{"compound": "amorphous Al2O3 with 7.2 F per nm²", "system": "surface O atom (bonded to Al, and to Ti of the adsorbate; 0.4 Å above the adsorbate-free surface's top heavy atom) beside intact adsorbed TiCl4, coverage 0.90 per nm²", "method": "r²SCAN on r²SCAN+rVV10 geometries", "remark": "one small patch, and a learned potential made the glass; the surface is metastable, as it has a lower form; partly dissociated, with a bond stretched by over 18%; a bond of the surface opens", "O Bader charge (ground state) [e]": -1.23, "net Bader charge of the core-ionized oxygen atom, core-hole charge included [e]": -0.76}
{"compound": "InGaZnO4", "space_group": "P2/m", "system": "N on O's site next to Sn on In's site, Ga and Zn ordered in rows, charge 0, on the O site with 1 Ga at 1.94 Å and 3 In at 2.21 to 2.23 Å and the In site with 6 O at 2.17 to 2.23 Å", "method": "r²SCAN", "average Bader charge of 2 O atoms 2.3 Å from the defect center [e]": -1.29, "average Bader charge of 2 O atoms 2.5 Å from the defect center [e]": -1.29, "average Bader charge of 2 In atoms 2.6 Å from the defect center [e]": 1.88, "Bader effective charge of an individual Ga atom at a distance of 2.6 Å from the defect center [e]": 1.86, "Bader effective charge of an individual O atom at a distance of 3.0 Å from the defect center [e]": -1.30, "Bader effective charge of an individual O atom at a distance of 3.2 Å from the defect center [e]": -1.30}
{"compound": "amorphous HfO2 with 6.7 OH per nm²", "system": "O atom (bonded to H and C; donating an H bond to O) of intact adsorbed tBuCOOH, coverage 0.84 per nm²", "method": "r²SCAN on r²SCAN+rVV10 geometries", "remark": "one small patch, and a learned potential made the glass; at best metastable, as a reacted form is lower", "O Bader charge (ground state) [e]": -1.24, "net Bader charge of the core-ionized oxygen atom, core-hole charge included [e]": -0.73, "adsorbate's uptake of Bader electrons in response to core ionisation (overstates the charge transfer)": 0.16}
{"compound": "α-quartz silicon dioxide", "space_group": "P3221", "system": "Si vacancy neighboring a S dopant on an O site (V_{Si}–S_{O}), charge +2, atom: O with 3 Si at 1.77 to 1.82 Å, 1.8 Å from the defect", "method": "r²SCAN", "net Bader charge on O in the ground state [e]": -1.65, "change in O Bader charge relative to the perfect crystal [e]": -0.03}